First-principles data

melt-quenched amorphous InGaZnO₄ (quench rate 270 K/ps), Ga atom (bonded to 5 O; 2.57 Å from the defect) at interstitial H (charge -1; as a hydroxyl; nearest metals Ga at 2.5 Å, Ga at 2.6 Å, Zn at 2.6 Å, In at 2.7 Å and Ga at 2.8 Å)
functional: HSE06 on r²SCAN geometries
remark: such values missed their lab check; a learned potential made the glass; it may ionize in a larger cell; metals trap two of the electrons, and in HSE06 such forms are almost never as stable as charge +1; includes a lasting rearrangement of the glass
quadrupole coupling C_Q of ⁷¹Ga: 28.7 MHz